Task: estimate the r2SCAN result for orthorhombic Pd3Th2Ge4 [Cmcm].
Answer: volume per atom 20 A^3/atom